Relaxed structures from a DFT study of the etch step (*O)3Si(NH2) + H2O(g) → (*O)2Si(NH2)(OH) + *OH (H2O breaking the Si-O back bond) on α-cristobalite SiO2(101) with 4.9 single silanols per nm²

They can include metastable forms, forms that only their symmetry keeps from distorting, and reference structures, such as a clean host or a free molecule. Many lattices were held, and may come from another functional. Learned potentials proposed many of the starting structures, and made any amorphous part.

A slab (19 H, 1 N, 64 O and 32 Si atoms), relaxed in r2SCAN+rVV10 with the first 40 atoms held:
116
Lattice="12.8567 0 0 -2.0524 12.6918 0 0 0 22.5" pbc="T T F"
H 7.08 2.814 6
H 3.353 5.987 6
H -0.375 9.16 6
H 8.755 12.333 6
H 1.73 0.184 6.474
H 10.859 3.357 6.474
H 7.132 6.53 6.474
H 3.405 9.703 6.474
O 5.86 1.102 7.332
O 2.133 4.275 7.332
O 11.262 7.448 7.332
O 7.535 10.621 7.332
Si 6.589 2.542 7.355
Si 2.862 5.715 7.355
Si -0.866 8.888 7.355
Si 8.264 12.061 7.355
Si 2.254 0.295 7.843
O 9.267 0.518 7.774
Si 11.383 3.467 7.843
O 5.539 3.691 7.774
Si 7.656 6.64 7.843
O 1.812 6.864 7.774
Si 3.929 9.813 7.843
O 10.941 10.037 7.774
O 0 2.816 7.898
O 9.129 5.989 7.898
O 5.402 9.162 7.898
O 1.675 12.335 7.898
Si 5.232 0.017 8.345
O 2.383 1.84 8.29
Si 1.505 3.19 8.345
O 11.512 5.013 8.29
Si 10.634 6.363 8.345
O 7.785 8.186 8.29
Si 6.907 9.536 8.345
O 4.058 11.358 8.29
O 7.806 2.577 8.414
O 4.078 5.75 8.414
O 0.351 8.923 8.414
O 9.481 12.096 8.414
Si 9.109 1.721 8.849
Si 10.774 11.236 8.849
O 10.409 2.678 8.865
Si 5.379 4.893 8.852
O 6.681 5.85 8.864
Si 1.65 8.065 8.856
O 2.954 9.021 8.866
O -0.773 12.185 8.869
O 5.235 0.611 9.849
O 1.543 3.835 9.822
O 10.676 7.021 9.815
O 6.924 10.182 9.824
O 10.502 10.656 10.329
O 8.945 1.153 10.355
O 5.205 4.314 10.35
O 1.462 7.489 10.354
O 0.153 2.125 11.235
O 9.211 5.349 11.197
Si 10.002 6.762 11.249
Si 4.606 0.404 11.321
Si 0.893 3.566 11.269
O 5.459 8.543 11.252
Si 6.268 9.944 11.274
O 1.753 11.696 11.395
O -0.158 4.748 11.606
O 8.974 7.957 11.59
O 5.272 11.168 11.627
O 3.628 1.645 11.654
Si 11.054 10.815 11.842
Si 9.461 1.392 11.872
Si 5.696 4.548 11.878
Si 1.935 7.689 11.894
O -0.347 10.136 11.926
O 10.921 0.764 12.13
O 7.168 3.931 12.13
O 3.413 7.079 12.123
O 9.572 2.958 12.241
O 5.817 6.12 12.227
O -1.636 12.374 12.239
O 2.037 9.247 12.3
O 5.796 0.421 12.426
Si 12.484 1.083 12.368
O 2.05 3.614 12.397
Si 8.713 4.321 12.352
O 11.157 6.759 12.38
Si 4.952 7.476 12.372
O 7.437 9.95 12.393
Si 1.13 10.587 12.411
Si -0.384 5.887 12.739
Si 8.747 9.07 12.746
O 8.407 0.637 12.841
Si 3.383 2.782 12.789
O 4.651 3.789 12.848
O 0.893 6.871 12.83
O 10.025 10.056 12.839
Si 5.106 12.308 12.767
O -0.126 1.75 13.835
O 8.948 5.023 13.808
O 5.155 8.132 13.85
O 1.021 11.113 13.922
H 9.861 4.99 14.133
H 0.785 1.708 14.165
O 3.051 2.124 14.229
O -0.755 5.174 14.159
H 6.07 8.161 14.165
O 8.391 8.335 14.157
H -0.355 4.314 14.336
H 8.715 7.433 14.273
N 4.935 11.626 14.345
H 4.663 10.645 14.355
H 1.629 11.739 14.363
H 3.699 1.506 14.622
H 5.763 11.722 14.923
H 3.528 12.477 15.025
O 4.684 0.148 15.285
H 2.532 12.668 16.227
